Simulation summary

| Crystal | Symmetry | Case | Functional | Result |
|---|---|---|---|---|
| cubic perovskite YAlO3 | #221 | - | GGA-PBEsol | hole mass (harmonic mean over directions) 0.731 m_e; shear modulus (Hill average) 149.9 GPa; Young's modulus (Hill average) 364.9 GPa; elastic constant C11 406.4 GPa; elastic constant C12 119.7 GPa |
| HfMoO5 | #6 | - | GGA-PBEsol | hole mass (harmonic mean over directions) 2.012 m_e |
| ordered MgS0.5Se0.5 | #123 | +0.75% uniaxial strain along [110] | WC | hole mass (harmonic mean over directions) 0.409 m_e |
| ordered MoS0.5Se1.5 | #156 | +4.5% shear strain between [1-100] and [11-20] | LDA | hole mass (harmonic mean over directions) 0.891 m_e; energy relative to the unstrained cell 9.341 meV/atom; shear stress 3.501 GPa |